Compound	Symmetry	Case	Method	Remark	Result
ScAl7N8	Cm	Ta on Sc's site, an ordered alloy	r2SCAN	the spin is unsure	Ta site-projected magnetic moment inside the PAW augmentation sphere, defect charge -1 1.12 μ_B
hawleyite (cadmium monosulfide)	-	tantalum in an interstitial position	r2SCAN	the spin is unsure; a lower state may be missing	Ta site-projected magnetic moment inside the PAW augmentation sphere, defect charge +1 1.20 μ_B
α-aluminum(III) oxide	-	tantalum in an interstitial position	r2SCAN	the spin is unsure; a lower state may be missing	Ta site-projected magnetic moment inside the PAW augmentation sphere, defect charge 0 0.63 μ_B; Ta site-projected magnetic moment inside the PAW augmentation sphere, defect charge -2 0.60 μ_B
CdI2-type hafnium(IV) sulfide	-	tantalum in an interstitial position	r2SCAN+rVV10	a lower state may be missing; the spin is unsure	Ta site-projected magnetic moment inside the PAW augmentation sphere, defect charge +2 0.48 μ_B; Ta site-projected magnetic moment inside the PAW augmentation sphere, defect charge +1 0.81 μ_B; Ta site-projected magnetic moment inside the PAW augmentation sphere, defect charge 0 0.62 μ_B